Calculated properties

Formula  Symmetry  Case  Functional  Remark  Result
reaction MoHCp2* → MoCp2* + H* on Si-terminated Mo5Si3(110)  -  -  RPBE//rev-vdW-DF2  this method puts whole depositions too far uphill  reaction energy with each species adsorbed separately -0.53 eV
bare Co(0001)  -  surface Co atom (bonded to 9 Co, and to W of the adsorbate; level with the adsorbate-free surface's top heavy atom) beside the adsorbed product of the step WF5* → WF4* + F* (earlier: WF6 dissociates at its bond to F), coverage 1.19 per nm²  r2SCAN ΔSCF on r2SCAN+rVV10 geometries  its lab check passed, but had no case like this; its calibration, in a metal, may not carry over; the product may have lower forms; about the mean of a spin-split line  binding energy of the Co 2p3/2 photoemission line (zero at the Fermi level, calibrated using one measured line) 778.83 eV
gaseous PbCl2  -  name: lead dichloride  binary-encounter-Bethe (BEB) theory on Hartree-Fock orbitals with an ωB97M-V threshold  this method missed its lab check; too low, as an outer core shell is left out  maximum of the total ionization cross section σ_ion(E) for electron collisions 10.5 Å²
Nb4N3  I4/mmm  Mg diffusion by exchange with a vacancy, on Nb's site, paired with a vacancy of Nb  DFT-r2SCAN  -  Bader charge on Mg at the saddle point 1.71 e; magnetic moment of Mg at the transition state 0 μ_B; saddle-point relaxation volume -2.8 Å^3; closest Mg-N contact in the saddle-point configuration 2.11 Å
dissociation of adsorbed MoCl4 into adsorbed MoCl3 and Cl on O-precovered Mo(321) (10.8 O atoms per nm²)  -  1.11 nm² cell  rev-vdW-DF2  the layer rearranges into a higher form than its reference, and a lower one may exist  stretched Mo-Cl bond length in the TS geometry (bond breaking) 3.03 Å; absolute value of the transition-state imaginary frequency, frozen slab 135 cm^-1; net adsorbate charge at the transition state from Bader analysis -1.06 e; change in forward activation energy on including zero-point energy -0.02 eV
Al(CH3)2ClF adsorbed on the Al/Ru termination of RuAl(110)  -  -  rev-vdW-DF2  an adsorbate has partly split  d(Al_ads–Ru_surf), shortest 2.44 Å; d_min(Al_ads-Al_surf) 2.85 Å; d(C_ads–Ru_surf), shortest 2.27 Å; d(H_ads–Ru_surf), shortest 1.87 Å; d(Cl_ads–Ru_surf), shortest 2.53 Å; d(Cl_ads–Al_surf), shortest 2.63 Å
RuSi (ruthenium monosilicide)  Pm-3m  Al dissolved, rich limits set by the pure elements or spontaneous vacancies, ignoring other compounds  PBEsol on r2SCAN geometries  the same calculation in r2SCAN missed its lab check; may not be converged with the cell's size; this route is in doubt  Ru-rich equilibrium activation enthalpy of diffusion via V_Ru, with its most stable site as the zero of energy 8.99 eV; Q (V_Ru mechanism, equilibrium, Si-rich, from the most stable site) 6.23 eV
single Rh impurity atom in low-density glassy SiO2  -  charge +1, mean over cells' lowest sites  DFT-r2SCAN  the glass is a bond-switching model  atoms-in-molecules (AIM) charge on Rh 0.72 e; net spin moment 2 μ_B
Cl transfer to the surface (SiCl4* → SiCl3* + Cl*) on the Si-terminated TaSi2(10-12) slab with a preadsorbed Br layer of 6.5 atoms nm⁻²  -  1.53 nm² cell  harmonic transition-state theory on optB88-vdW//rev-vdW-DF2  the same calculation in rev-vdW-DF2 missed its lab check on clean surfaces' barriers; the barrier may be too high, as the path starts above the reactants' lowest state; the layer rearranges into a higher form than its reference, and a lower one may exist; DFT didn't follow the whole path; may be too fast, as any rise to the separated fragments isn't counted  log10 of the forward rate coefficient in s⁻¹ at 200 °C -11.7; log10 of the forward rate coefficient in s⁻¹ at 300 °C -7.5; log10 of the forward rate coefficient in s⁻¹ at 400 °C -4.6; log10 of the unblocked reaction probability per gas-surface encounter at 300 °C (no blocking by the layer) -19.3
reaction Co(acac)2* → Co(CH3C(O)CHC(CH2)O)(acac)* + H* on Co/Si-terminated CoSi(100) precovered with 6.4 Cl per nm²  -  1.56 nm² cell, acac: acetylacetonate  RPBE//rev-vdW-DF2  any barrier to entering the layer is left out  apparent activation barrier, referenced to the gas-phase reactant 2.84 eV
glassy In2O3  -  O atom (bonded to 3 In; to 4 In without the defect; 3.58 Å from the defect) at interstitial H (charge -1; as a hydroxyl; nearest metals In at 2.3 Å, In at 2.7 Å, In at 2.7 Å, In at 2.8 Å and In at 3.1 Å)  LAK on r2SCAN geometries  such values missed their lab check; a learned potential made the glass; it may ionize in a larger cell; metals trap two of the electrons, and in HSE06 such forms are almost never as stable as charge +1; includes a lasting rearrangement of the glass; the sign means little, as η is near 1  ¹⁷O quadrupolar coupling constant C_Q 4.02 MHz
alpha-quartz silica  -  pair made of Zr at the Si position and a Cu interstitial defect (Zr_Si–Cu_i), charge +2, spin 1/2, about C1 symmetry, nucleus: O with 1 Si at 1.66 Å, 1 Cu at 1.88 Å and 1 Zr at 2.06 Å, 1.88 Å from the atom with the most spin  DFT-HSE06  -  smallest-magnitude principal value of the ¹⁷O hyperfine tensor -17.7 MHz; ¹⁷O HFC principal value A_ii (second largest in magnitude) -17.9 MHz; principal component of A(¹⁷O) with the largest absolute value -56.1 MHz; core correction A_1c to the ¹⁷O Fermi-contact hyperfine coupling 9.43 MHz
C  Fd-3m  Se on C's site, charge -1, spin 1/2, about Cs symmetry, nucleus: C with 4 C at 1.53 to 1.59 Å, 2.7 Å from the atom with the most spin, mean of 2 alike  PBEsol on HSE06 geometries  this charge is never the stable one; probably depends on the cell's size  isotropic ¹³C hyperfine coupling constant 69.2 MHz; dipolar ¹³C hyperfine coupling constant T (A∥ = a_iso + 2T) 0.42 MHz; N↑ − N↓ in the atom's Voronoi cell 0.015 electrons
Hf0.5Zr0.5O2:Se in the polar Pca21 orthorhombic phase, 6.25% anion-site substitution  -  stress-free, one quasi-random Hf16Zr16O60Se4 cell  r2SCAN+rVV10  -  average transverse effective charge Z*_T of Hf 5.24 e; average transverse effective charge Z*_T of Zr 5.35 e; average transverse effective charge Z*_T of O -2.70 e; average transverse effective charge Z*_T of Se -1.84 e
HfO2(-111) (monoclinic, fluorinated, F coverage 18.3 nm⁻²)  -  surface Hf atom (bonded to 5 F and 2 O, and to O of the adsorbate; 1.2 Å below the adsorbate-free surface's top heavy atom) beside adsorbed atomic O, coverage 0.76 per nm²  HSE06 ΔSCF on r2SCAN+rVV10 geometries  its lab check passed, but had no case like this; the surface is metastable, as it has a lower form; its calibration, in a metal, may not carry over; a bond of the surface opens; less sure for a transition metal in a compound  Hf 4f7/2 BE (vs. E_vac of the adsorbate-free surface, one-point calibration to experiment) 25.50 eV
rutile (titanium dioxide)  -  Ir at the Ti position (Ir_Ti), net spin 3 μB at charge +2 and 2 μB at charge +1  HISS  depends on the cell's size; such values missed their lab check  vertical emission energy for recombination of a conduction band electron with the defect in charge state +2 1.96 eV; vertical optical transition energy for electron ionization at q = +1 3.81 eV